- N11Zr9 [P2/m]: r²SCAN shear modulus G 103 GPa, elastic modulus (E) 254 GPa
- Zr3O [P63/mmc]: r²SCAN shear modulus G 38 GPa, elastic modulus (E) 104 GPa
- FeGa4Ni [P4/mmm]: r2SCAN+rVV10 shear modulus G 66 GPa, elastic modulus (E) 166 GPa
- B3F12Y [Fm-3c]: r²SCAN shear modulus G 19 GPa, elastic modulus (E) 49 GPa